GeCu3O4 (Pc), on the lattice of SnCu3O4
functional: optPBE-vdW
computed band gap: 0.0 eV

rhombohedral CdMoF6 (R-3, rhombohedral), -1.6% (0001) biaxial strain
functional: WC
computed band gap: 0.0 eV

ZrNbSe4 (P2/m), -3% uniaxial strain along [001]
functional: PBEsol+DMFT
computed band gap: 0.0 eV

cubic NbPtCu4 (F-43m, cubic), +2.4% (001) biaxial strain
functional: LDA
computed band gap: 0.0 eV

CoC4N2H4Br2 (Cmmm)
functional: rVV10
computed band gap: 0.2 eV

rhombohedral Ag2WBr6 (R-3, rhombohedral), +1.5% (0001) biaxial strain
functional: LDA
computed band gap: 0.0 eV

Y2PdMn3Ga4 (P-4m2)
functional: LDA
computed band gap: 0.0 eV

orthorhombic H4CuO2Cl2 (Pmna, orthorhombic), P = 7.5 GPa
functional: HSE06+D3(BJ)
computed band gap: 3.2 eV

antiperovskite Sc3InN, P = 3 GPa
functional: PBEsol
computed band gap: 0.0 eV

trigonal InAl2N2As (P3m1, trigonal), fixed GaAl2N2As cell
functional: HSE06
computed band gap: 0.0 eV

monoclinic TeAsBr (P2_1/m, monoclinic)
functional: vdW-DF-cx
computed band gap: 0.8 eV

KAgHgS2 (C2/m), -1.5% biaxial strain in the (010) plane
functional: GW (G0W0@HSE06)
computed band gap: 1.5 eV

Ag4Ga4Se7Te (P3m1), on the lattice of In4Ga4Se7Te
functional: HSE06+D3(BJ)
computed band gap: 0.0 eV

rhombohedral CdScSbS (R3m, rhombohedral)
functional: r²SCAN
computed band gap: 0.8 eV

orthorhombic Ge2Si3 (Imma, orthorhombic), +2% (010) biaxial strain
functional: LDA
computed band gap: 0.3 eV

triclinic C14H6Mn2O6 (P-1, triclinic), P = 6 GPa
functional: LDA
computed band gap: 2.4 eV